crystal	symmetry	system	theory	remark	result
Ga2AlB2As5	No. 8	-	r2SCAN+D3(BJ)	-	atomic volume 18.6 Å³/atom
CrCo3	No. 221	-	rVV10	without LO-TO splitting	highest optical phonon frequency at Γ 261 cm-1
ScAgSe2	No. 156	-	SevenNet-0 (machine-learned potential)	without LO-TO splitting	highest optical phonon frequency at Γ 229 cm-1
SnGe9Si2	No. 156	-	r²SCAN	without LO-TO splitting	highest optical phonon frequency at Γ 387 cm-1
BaWF6	No. 225	+2% uniaxial strain parallel to [001]	vdW-DF3-opt1	doubtful: the average over energy may be far from the value at the Fermi level itself, and can even change the other way	near-Fermi-level density of states (DOS, window half-width ≈ 0.2 eV) 1.944 states/eV per atom
ZrRhPdAu	No. 47	+1.6% uniaxial strain parallel to [010]	rev-vdW-DF2	-	near-Fermi-level density of states (DOS, window half-width ≈ 0.2 eV) 0.213 states/eV per atom; mean Fermi velocity ⟨v_F⟩ 3.506 10⁵ m/s; energy difference ΔE with respect to the unstrained lattice 2.388 meV atom⁻¹; applied uniaxial stress (σ > 0 for tension) 2.910 GPa
CaTiF6	Fm-3m	-	PBEsol	-	formation energy per atom -3.66 eV atom⁻¹
MgInCu	No. 129	-	HSE06	doubtful	near-Fermi-level density of states (DOS, window half-width ≈ 0.2 eV) 0.291 states/eV per atom